First-principles data

## FeGa<sub>2</sub>Se<sub>4</sub> [#111]
r2SCAN and PBEsol+U results
high-frequency dielectric constant ε<sub>∞</sub>: 8.06
phonon contribution to the static permittivity: 2.61
refractive index: 2.84
birefringence δ: 0.000
below-gap reflectance: 0.230
electronic polarisability: 28.4 Å³ per formula unit

## YAgOTe [#129]
r2SCAN meta-GGA results
high-frequency dielectric constant ε<sub>∞</sub>: 7.69
phonon contribution to the static permittivity: 12.4
refractive index: 2.77
birefringence δ: 0.070
below-gap reflectance: 0.221
electronic polarisability: 13.5 Å³ per formula unit